PBEsol on HSE06 geometries predicts that Cr on Si's site in Si2N2O (Cmc21) (charge -2, spin 2, about C1 symmetry, nucleus: Cr with 1 O at 1.90 Å and 3 N at 1.97 to 2.10 Å, part of the defect and with the most spin) (remark: not checked against measurements; the sign means little, as η is near 1) has a ⁵³Cr quadrupolar coupling constant CQ of 14.8 MHz.